When Ba3SrIn2Ta2O12 [Pn-3m] is calculated with r2SCAN meta-GGA, the volume is 14.2 Å³/atom.
When TlHo₃(AsO₄)₄ [Pmmn, no. 59] is calculated with HSE06 hybrid DFT (remark: 4f levels left out), the computed band gap with spin-orbit coupling is 4.17 eV.
We ran a fit to the RPA's screening (on r2SCAN's bands) on AgBiS₂ [Fd3̄m, no. 227] and found that its inverse range of the screening is 1.28 Å⁻¹.
When HgZn3Se4 [P-43m] is calculated with r2SCAN+rVV10, the bulk modulus is 64 GPa.
When Sb₂₅Te₁₂ [P3̄m1, no. 164] is calculated with r2SCAN+D4, the volume is 31.7 Å³/atom.
When Ba₃TiSnS₇ [P6₃, no. 173] is calculated with HSE06 hybrid DFT, the computed least direct gap is 1.35 eV.
We ran r2SCANh on In₂Ga₁₃RhO₂₄ [P1̄, no. 2] and found that its computed band gap with spin-orbit coupling is 2.50 eV, its density is 6.18 g/cm³ and its energy above competing phases is 10 meV/atom.
When Al2H6B3C3P5O20 [P21] is calculated with HSE06 hybrid DFT, the computed least direct gap is 6.75 eV, the density is 2.29 g/cm³ and the energy above competing phases is 27 meV/atom.